Simulation summary

DFT (PBEsol) predicts that Al3GaIn2P5N (P31m, no. 157) (remark: doubtful: it includes the strain energy of another functional's geometry) has an energy of mixing from In2GaAl3N6 and In2GaAl3P6 in the P31m structure of 54.58 meV/atom.